First-principles data

When YTaGa in P4/nmm, no. 129 (lattice parameters set to ScTaGa values) is calculated with DFT (PBEsol), the density of electronic states g(E) within roughly 0.2 eV on either side of the Fermi level is 0.865 states/eV per atom, the direction-averaged Drude plasma frequency is 4.006 eV, the in-plane Drude plasma frequency is 4.513 eV, the Drude plasma energy ħω_p along the c axis is 2.721 eV, the orientationally averaged ρλ figure of merit is 13.44 10⁻¹⁶ Ω m² and the ρ0λ within the basal plane is 10.79 10⁻¹⁶ Ω m². When In3SbSe2 in I4/mmm (+2.4% uniaxial strain along [110]) is calculated with DFT-LDA, the density of electronic states g(E) within roughly 0.2 eV on either side of the Fermi level is 0.333 states/eV per atom, the E_strain is 4.178 meV atom⁻¹ and the stress along the uniaxial loading direction (positive for tension) is 2.183 GPa. When CaAg2In in Fm-3m, no. 225 is calculated with DFT-LDA, the density of electronic states g(E) within roughly 0.2 eV on either side of the Fermi level is 0.423 states/eV per atom and the mean Fermi velocity ⟨vF⟩ is 8.096 10⁵ m/s. We ran r²SCAN+SOC on ZrNbGaC in P63mc, no. 186 and found that its density of electronic states g(E) within roughly 0.2 eV on either side of the Fermi level is 0.289 states/eV per atom.